RPBE ΔSCF on r²SCAN+rVV10 geometries run on bare CoSi2(111), ending in a Si-Co-Si trilayer, surface Co atom (bonded to 7 Si, and to Si of the adsorbate; 0.5 Å below the adsorbate-free surface's top heavy atom) beside reacted SiH3Cl (split into SiH3 (on Co and Si) and Cl (on Co and Si)), coverage 0.91 per nm² (remark: its lab check passed, but had no case like this; its calibration, in a metal, may not carry over; other products may be lower) finished: core-level Co 2p3/2 binding energy (from the Fermi level, calibrated to one measured line) = 778.89 eV
rev-vdW-DF2 run on pristine Mo(110), band of the C-C stretch of CH3 bonded to C (mixed with the rock of CH3 bonded to C; skeletal bend at S bonded to C and three Mo; one mode per cell) at the reacting site after the step EtSH → SEt* + H* (EtSH dissociates at a bond to H), supercell cross-section 1.1 nm² (remark: not checked against measurements; the product may have lower forms) finished: infrared intensity (per cell, field normal to the surface) = 0.8 km/mol
DFT-LDA run on bilayer of MoSSe (Se-Mo-S from the bottom) on MoSe2 sliding from AbA BaB to AbA CbC stacking, atomic planes listed from the bottom, A/B/C for anions, layers strained to share one in-plane unit cell (remark: not checked against measurements; the LDA lacks long-range dispersion) finished: interlayer binding energy (in AbA BaB stacking) = 13.71 meV/Å²
r²SCAN+rVV10 run on wurtzite AlN alloyed with Zn and Si at 16.7% and 16.7% of the cation sites, respectively, (0001) layer biaxially strained by +3%, one Al32Zn8Si8N48 quasirandom cell, no configurational averaging finished: mean Born effective charge of N (perpendicular to c) = -2.57 e, mean Born effective charge of N (along c) = -2.71 e